| formula | case | theory | remark | transition level above the valence band top at -2% biaxial strain in the (001) plane (+1/0) [eV] |
|---|---|---|---|---|
| α-Al$_{2}$O$_{3}$ | magnesium replacing aluminum complexed with germanium replacing aluminum (MgAl–GeAl), lowest-energy structure taken separately for each charge | HSE06 | the supercell may bias an open shell's anisotropy; it may have changed its form; not checked against measurements | 0.190 |